Ti2IrPt (P4/mmm) by r²SCAN -> electronic density of states N(E<sub>F</sub>) with SO coupling 0.76 per eV per atom, atomisation energy per atom including spin-orbit effects 6.15 eV per atom
NbW2 (I4/mmm) by r²SCAN -> electronic density of states N(E<sub>F</sub>) with SO coupling 0.39 per eV per atom, atomisation energy per atom including spin-orbit effects 7.23 eV per atom